First-principles data

Crystal & Space group & Method & Remark & Average electron effective mass [m_e] \\
\hline
AlKGeO4 & #82 & PBEsol+D3(BJ) & - & 0.48 \\
Be2Zn2S3Se & Pm & WC & - & 0.26 \\
HfBaN2O8 & #12 & r2SCAN+D3(BJ) & doubtful & 1.39 \\
InKS & #11 & DFT (PBEsol) & doubtful & 0.40 \\
AlSc5N6 & #10 & optPBE-vdW & doubtful: the gap is so narrow that the bands may be inverted & 0.23 \\
Au3NbSe4 & P-43m & DFT (PBEsol) & - & 0.19 \\
HfRhBi & F-43m & N12 & - & 0.14 \\
GaBNAs & #187 & rev-vdW-DF2 & doubtful: the gap is so narrow that the bands may be inverted & 0.10 \\